r2SCAN+rVV10 gives CaYTeSe (No. 160) a D(E<sub>F</sub>) of 0.40 per eV per atom.
DFT (r2SCAN) gives Ba<sub>4</sub>Ag<sub>5</sub>Au<sub>2</sub> (No. 10) an unscreened intraband plasma energy of 2.43 eV, a minimum unscreened plasma energy over polarizations of 2.08 eV, a first (lowest) plasmon energy of 8.33 eV, a −ε′/ε″ (633 nm) of 0.41, a total solar absorptance of an opaque surface of 45 % and a T<sub>lum</sub> (film thickness 10 nm) of 41 %.
DFT (r2SCAN) predicts that Mg3Pd2In2 (R-3m) has a R at λ = 450 nm of 58 %, a R at λ = 550 nm of 61 %, a R at λ = 633 nm of 56 % and a R at λ = 650 nm of 56 %.
r2SCAN+rVV10 gives BiHgN (C2/m) an Im ε<sub>inter</sub> at ħω = 0.5 eV of 26, an Im ε<sub>inter</sub> at ħω = 0.75 eV of 6.2, an Im ε<sub>inter</sub> at ħω = 1 eV of 4.3, an Im ε<sub>inter</sub> at ħω = 1.25 eV of 7.7, an Im ε<sub>inter</sub> at ħω = 1.5 eV of 8.2 and an Im ε<sub>inter</sub> at ħω = 2 eV of 16.
r2SCAN+rVV10 gives C<sub>9</sub>H<sub>14</sub>Br<sub>2</sub>N<sub>4</sub> (No. 11) a number of 4p electrons per bromine atom in filled states of 5.7 and a normalized first moment of the occupied Br 4p projected density of states about the VBM of -0.38 eV.
DFT (r2SCAN) gives TaVCo2Ge2 (Pm) a net spin moment of 0.0 μB/atom.
DFT (r2SCAN) gives BaCu<sub>5</sub>AgP<sub>2</sub> (No. 123) a Cu–P nearest-neighbor distance of 2.28 Å, a Cu–Ag nearest-neighbor distance of 2.62 Å and a Ba–P nearest-neighbor distance of 3.46 Å.
DFT (r2SCAN) predicts that BaMnP2S8 (P-3) has an E above hull of 98 meV atom⁻¹, a cohesive energy of 3.73 eV/atom and a ρ<sub>calc</sub> of 3.27 g/cc.
DFT (r2SCAN) gives Ra<sub>2</sub>Mg(BO<sub>3</sub>)<sub>2</sub> (No. 166) an electron effective mass m* of 0.38 m_e.
DFT (r2SCAN) gives TlPdTeO<sub>6</sub> (No. 163) a number of 5s electrons per tellurium atom in filled states of 0.8, a centre of gravity of the occupied Te 5s states with respect to the Fermi energy of -11.17 eV, a number of 5p electrons per tellurium atom in filled states of 1.3, a centre of gravity of the occupied Te 5p states with respect to the Fermi energy of -7.05 eV, a number of 2p electrons per oxygen atom in filled states of 4.9 and a centre of gravity of the occupied O 2p states with respect to the Fermi energy of -4.52 eV.
DFT (r2SCAN) predicts that Ca<sub>2</sub>PtAu<sub>3</sub>Ge<sub>4</sub> (No. 115) has a mean Ca Bader volume of 14.4 Å3, a mean Pt Bader volume of 24.0 Å3, a mean Au Bader volume of 25.4 Å3 and a mean Ge Bader volume of 18.2 Å3.
r2SCAN+rVV10 shifted to the HSE06 gap predicts that Cs2GeTe4 (Pnma) has an index of refraction for a-polarized light (589 nm) of 3.30, a n (E ∥ b, λ = 589 nm) of 3.05 and a refractive index at 589 nm for light polarized along c of 3.16.
r2SCAN+rVV10 predicts that RbAcAu<sub>2</sub>Sb<sub>2</sub> (No. 164) has an Im ε<sub>inter</sub> at ħω = 3 eV of 14 and an Im ε<sub>inter</sub> at ħω = 5 eV of 6.1.
DFT (r2SCAN) gives ordered Hf<sub>0.5</sub>Zr<sub>0.5</sub>Zn (No. 225) a real part of the dielectric constant at a wavelength of 633 nm of 7.4 and an imaginary part of the dielectric function at 633 nm of 28.
DFT (r2SCAN) predicts that BaAg2Bi2O6 (C2/m) has an Ag 4d PDOS at E<sub>F</sub> (states/eV/Ag atom) of 0.009, a Ba 5d PDOS at E<sub>F</sub> (states/eV/Ba atom) of 0.010, a Bi 6s PDOS at E<sub>F</sub> (states/eV/Bi atom) of 0.052, a Bi 6p PDOS at E<sub>F</sub> (states/eV/Bi atom) of 0.006 and an O 2p PDOS at E<sub>F</sub> (states/eV/O atom) of 0.050.
r2SCAN+rVV10 predicts that Fr<sub>2</sub>LiTaSe<sub>4</sub> (No. 70) has a principal component of the electric field gradient at the tantalum site of -6.16 ×10²¹ V/m², a (V<sub>xx</sub> − V<sub>yy</sub>)/V<sub>zz</sub> at the Ta site of 0.51, a magnitude of C<sub>Q</sub>(Ta) of 472 MHz, a highest Ta NQR frequency of 98.4 MHz, a principal component of the electric field gradient at the selenium site of 1.23 ×10²¹ V/m² and a (V<sub>xx</sub> − V<sub>yy</sub>)/V<sub>zz</sub> at the Se site of 0.87.
DFT (r2SCAN) predicts that ScCo<sub>2</sub>Al (No. 225) has a formation energy from the elements of -0.4 eV/atom.
hybrid DFT (HSE06) predicts that Ni<sub>3</sub>CoSe<sub>6</sub> (No. 146) has a largest sphere-integrated Ni moment magnitude of 1.21 Bohr magnetons, a largest sphere-integrated Co moment magnitude of 0.74 Bohr magnetons and a largest sphere-integrated Se moment magnitude of 0.12 Bohr magnetons.
DFT (r2SCAN) predicts that Hf<sub>3</sub>Ga (No. 221) has a plasma energy of 3.97 eV, a v<sub>F</sub>,rms of 4.14 ×10⁵ m/s and a resistivity–mean free path product (ρλ) of 13.2 ×10⁻¹⁶ Ω m².
DFT (r2SCAN) gives ThAsSe (No. 129) a magnitude of C<sub>Q</sub>(As) of 152 MHz, a highest As NQR frequency of 75.9 MHz, a principal component of the electric field gradient at the selenium site of -5.19 ×10²¹ V/m² and a (V<sub>xx</sub> − V<sub>yy</sub>)/V<sub>zz</sub> at the Se site of 0.00.
DFT (r2SCAN) predicts that Sc<sub>3</sub>Sb (No. 59) has a number of 3d electrons per scandium atom in filled states of 2.0, a centre of gravity of the occupied Sc 3d states with respect to the Fermi energy of -1.39 eV, a number of 5s electrons per antimony atom in filled states of 1.5, a centre of gravity of the occupied Sb 5s states with respect to the Fermi energy of -10.33 eV, a number of 5p electrons per antimony atom in filled states of 3.9 and a centre of gravity of the occupied Sb 5p states with respect to the Fermi energy of -3.77 eV.
hybrid DFT (HSE06) predicts that C<sub>12</sub>H<sub>9</sub>MnO<sub>3</sub>S (No. 11) has a calculated E<sub>g</sub> of 2.7 eV.
DFT (r2SCAN) predicts that YScO<sub>3</sub> (No. 194) has an ab-plane effective electron mass of 0.62 m_e.
DFT (r2SCAN) gives AgBSe2 (I-42d) a ΔE(VB1–VB2) of 0.27 eV.